DFT results

Compound & Space group & Case & Method & Remark & Net spin on all the Ba atoms [electrons] & Net spin on all the Hf atoms [electrons] & Net spin on all the O atoms [electrons] \\
\hline
monoclinic HfO$_2$ & No. 14 & barium–barium complex (BaHf–BaHf), charge -1, spin 1/2, about C1 symmetry & r2SCAN on HSE06 geometries & this charge is never the stable one & 0.02 & -0.02 & 1.00 \\